First-principles data

## B for Si in plane 4 (site 3, with 4 Si as neighbours) at a contact of amorphous Ti0.50Si0.50 on Si, sample 6
a tunnelling model on HSE06 + spin-orbit coupling results
log₁₀[ρ_c/(Ω cm²)]: -9.21

## sample 7 of the Si/amorphous Ti0.50Si0.50 junction with Si replaced by As at site 3 of the film (neighbour shell of 7 Ti and 1 Si)
a tunnelling model on HSE06 + spin-orbit coupling results
log₁₀[ρ_c/(Ω cm²)]: -9.01

## Sb_Si at the a-Co0.50Si0.50/Si contact (sample 1, plane 1, site 2, neighbours: 3 Co, 4 Si)
a tunnelling model on HSE06 + spin-orbit coupling results
log₁₀[ρ_c/(Ω cm²)]: -8.56

## S substituting for Ge in plane 5 (site 8, 1 Ge and 3 Si neighbors) at the a-Ti0.50(Si,Ge)0.50/Si0.5Ge0.5 interface, wide sample 3
a tunnelling model on HSE06 + spin-orbit coupling results
log₁₀[ρ_c/(Ω cm²)]: -9.29

## sample 8 of the Si/amorphous Ti0.50Si0.50 junction with Si replaced by Se at site 13 of the film (neighbour shell of 6 Ti and 1 Si)
a tunnelling model on HSE06 + spin-orbit coupling results
log₁₀[ρ_c/(Ω cm²)]: -8.95

## amorphous Ti0.33(Si,Ge)0.67 contact to Si0.5Ge0.5 (sample 2) with one Ge atom in the film (site 1, coordinated to 1 Ti and 4 Ge) replaced by As
a tunnelling model on HSE06 + spin-orbit coupling results
log₁₀[ρ_c/(Ω cm²)]: -8.66

## S_Si at the a-Ti0.50Si0.50/Si contact (sample 11, plane 2, site 1, neighbours: 1 Ti, 4 Si)
a tunnelling model on HSE06 + spin-orbit coupling results
log₁₀[ρ_c/(Ω cm²)]: -9.16

## Al substituting for Ge in plane 5 (site 3, 1 Ge and 3 Si neighbors) at the a-Ti0.50(Si,Ge)0.50/Si0.5Ge0.5 interface, sample 4
a tunnelling model on HSE06 + spin-orbit coupling results
log₁₀[ρ_c/(Ω cm²)]: -9.37